First-principles data

When niobium tungsten silicide (NbW2Si6) (C222) (ε_[100] = +1%, uniaxial) is calculated with PBEsol, the calculated bandgap is 0.00 eV. We ran PBEsol on niobium phosphide (NbP) (Pnma) ((100) in-plane biaxial strain of +3.6%, no out-of-plane cell relaxation) and found that its mean nearest-neighbour (NN) spacing is 2.513 angstrom, its min. Nb–1NN distance is 2.513 angstrom and its d_max from Nb to its first coordination shell is 2.782 angstrom. Measurements on unstrained CoSb3 (skutterudite, Im-3) find a = 9.039 Å (298 K) and a density of 7.64 g/cm³. We ran r2SCAN on skutterudite CoSb3 (ε_[111] = +1.5%, uniaxial) and found that its a is 9.076 angstrom, its crystal density is 7.540 g/cm³, its mean nearest-neighbour (NN) spacing is 2.526 angstrom, its min. Sb–1NN distance is 2.524 angstrom, its d_max from Sb to its first coordination shell is 2.543 angstrom and its mean transverse normal strain is -0.351 %. When scandium ruthenium cobalt carbide (Sc2Ru3Co3C2) (P-4m2) is calculated with PET-OMat-S (machine-learned potential), the average volume per atom is 12.4 Å3/atom. When hafnium vanadium nitride (Hf2VN3) (Immm) (spin-polarized, FM) is calculated with PBEsol, the enthalpy of formation is -1.60 eV/atom. We ran LDA on copper bismuth titanium oxide (CuBi2TiO6) (P4mm) and found that its electronic density of states near the Fermi level (within about 0.2 eV) is 0.306 states/eV per atom, its degree of spin polarisation around EF is -82.82 % and its maximum site-projected spin moment is 0.564 Bohr magnetons. When tantalum niobium vanadium oxide (TaNbV2O10) (Pm) (under biaxial strain of +2.4% in the (100) plane) is calculated with r2SCAN (remark: doubtful: two programs disagree under PBEsol), the min. V–1NN distance is 1.597 angstrom. When lanthanum scandium nitride (LaSc3N4) (Cmmm) (chemically ordered, Cmmm) is calculated with PBE, the a is 6.733 angstrom, the lattice parameter b is 9.488 angstrom, the lattice parameter c is 3.336 angstrom, the crystal density is 5.139 g/cm³ and the mean nearest-neighbour (NN) spacing is 2.320 angstrom. We ran PET-OMat-S (machine-learned potential) on gallium aluminum phosphide (GaAl2P3) (P-3m1) and found that its enthalpy of formation is -0.23 eV/atom. We ran WC on ZrWN2 (P-6m2) and found that its electronic density of states near the Fermi level (within about 0.2 eV) is 0.153 states/eV per atom and its Fermi velocity averaged over the Fermi surface is 2.805 10⁵ m/s. We ran LDA on the W-Co compound WCo2 (P-3m1) and found that its softest optical mode frequency at q = 0 (negative if unstable) is 62.75 1/cm. We ran PBE on the Ru-Co-Ni-Pt compound Ru2Co4NiPt (P2/m) (under biaxial strain of +3% in the (010) plane) and found that its a is 4.596 angstrom, its lattice parameter b is 2.560 angstrom, its lattice parameter c is 8.912 angstrom, its crystal density is 11.10 g/cm³, its mean nearest-neighbour (NN) spacing is 2.560 angstrom and its min. Pt–1NN distance is 2.560 angstrom. We ran PBE on a 2D form of tungsten molybdenum sulfide (WMoS4) (-0.5% in-plane biaxial strain) and found that its electron affinity (EA) is 4.05 eV. We ran rSCAN on sulvanite-type TaCu3Se4 (P-43m) and found that its average volume per atom is 22.8 Å3/atom. When Cu4SnN4 (P-43m) is calculated with r2SCAN, the electronic density of states near the Fermi level (within about 0.2 eV) is 0.684 states/eV per atom. Experiment gives SiO2 (alpha, P3121) a formation enthalpy of -910.94 kJ/mol (298 K). We ran PBEsol+D3(BJ) on SiO2 (Ama2) and found that its enthalpy of formation is -2.88 eV/atom.